First-principles data

## oxygen vacancy (V_O) in low-density amorphous InGaZnO4 (ρ = 5.53 g/cm³), 32 sampled electron trap sites, E_F at the CBM
HSE06 (relaxed in HSE06) results
remark: a learned potential made the glass; not checked against measurements
share of sites whose stable charge is 0: 62 %
share of sites whose stable charge is +2: 38 %

## oxygen vacancy in amorphous In–Ga–O (In:Ga = 1:2), 32 sampled electron trap sites, E_F at the CBM
HSE06 hybrid DFT results
remark: a learned potential made the glass; not checked against measurements
share of sites whose stable charge is 0: 53 %
share of sites whose stable charge is +2: 47 %

## an O vacancy in amorphous Ga-Zn oxide (Ga:Zn = 1:2), 28 sampled sites that can trap electrons, Fermi level at the conduction band minimum
DD-PBE0 results
remark: a learned potential made the glass; not checked against measurements
share of sites whose stable charge is 0: 100 %

## V_O in a-Ga2O3, 32 sampled electron trap sites, E_F at the CBM
HSE06 hybrid DFT results
remark: a learned potential made the glass; not checked against measurements
share of sites whose stable charge is 0: 97 %
share of sites whose stable charge is +2: 3 %

## O vacancy occupied by two H in amorphous Ga-Zn oxide with Ga:Zn = 2:1, 8 sampled electron trap sites, E_F at the CBM
HISS results
remark: a learned potential made the glass; not checked against measurements
share of sites whose stable charge is 0: 100 %